Calculated properties

Q: What does PBEsol+U give for fluorite americium dioxide (remark: doubtful)?
A: The density of states within about 0.2 eV of the Fermi level is 0.561 states/eV per atom, the mean Fermi velocity is 3.119 10⁵ m/s and the spin polarisation near the Fermi level is 100 %.

Task: estimate the GGA-PBEsol result for hexagonal Nb4GaC2P (P-6m2, #187) (at 4.5 GPa).
Answer: density of states within about 0.2 eV of the Fermi level 0.363 states/eV per atom

Task: estimate the WC result for rhombohedral Sc2SbSe (R-3m, #166).
Answer: density of states within about 0.2 eV of the Fermi level 0.503 states/eV per atom and mean Fermi velocity 4.711 10⁵ m/s

Q: What does GGA-PBEsol give for orthorhombic HfTa4Mo (Amm2, #38) (fixed Ta4NbMo cell)?
A: The density of states within about 0.2 eV of the Fermi level is 1.283 states/eV per atom.